Simulation summary

an isolated slab with 6 metal-atom layers built from bulk ferroelectric Pca21 HfO2 in the (001) orientation (polarization along c, 1 F⁻ adsorbed on the positive surface and 1 O replaced by F on the negative surface per 26 Å² cell) was studied in r2SCAN+rVV10 (remark: not checked against measurements), where its avg. F bond length (F CN = 2, positive polar face) equals 2.24 Å, its average Bader charge of F_2c on the P+ surface equals -0.78 e, its avg. O bond length (O CN = 2, positive polar face) equals 2.01 Å, its average Bader charge of O_2c on the P+ surface equals -1.29 e, its avg. O bond length (O CN = 3, positive polar face) equals 2.16 Å and its average Bader charge of O_3c on the P+ surface equals -1.25 e. Within r2SCAN+rVV10, a free-standing (001) film of 6 cation layers cut from monoclinic (P21/c) Hf0.5Zr0.5O2 (Hf and Zr in alternate planes, with 2 HF taken up on each face per 27 Å² cell) (remark: not checked against measurements; sensitive to the arrangement of H) is found to have a mean bond distance from F to its 2 nearest-neighbor cations at the surface where the vacuum level is lower of 2.13 Å, an average Bader charge Q_B of fluorine with 2 neighbouring cations at the face where the vacuum level is lower of -0.77 e, a mean bond distance from O to its 2 nearest-neighbor cations at the surface where the vacuum level is lower of 1.99 Å, an average Bader charge Q_B of oxygen with 2 neighbouring cations at the face where the vacuum level is lower of -1.24 e, a mean bond distance from O to its 3 nearest-neighbor cations at the surface where the vacuum level is lower of 2.10 Å and an average Bader charge Q_B of oxygen with 3 neighbouring cations at the face where the vacuum level is lower of -1.31 e. Within r2SCAN+rVV10, a substrate-free ZrO2 film 6 cation layers thick, cut parallel to the (010) plane of the monoclinic P21/c crystal (1 HF(ads) per side per cell, cell area 27 Å²) (remark: not checked against measurements) is found to have a ⟨M–F⟩ bond length of 2-coordinated surface F atoms of 2.12 Å, an average q_Bader of surface F bound to 2 cations of -0.76 e, a ⟨M–O⟩ bond length of 2-coordinated surface O atoms of 2.01 Å, an average q_Bader of surface O bound to 2 cations of -1.23 e, a ⟨M–O⟩ bond length of 3-coordinated surface O atoms of 2.15 Å and an average q_Bader of surface O bound to 3 cations of -1.32 e.